First-principles data

Calculations on CsBe4P3 [P4/mmm] with GAM yield a heat of formation of 0.11 eV atom⁻¹.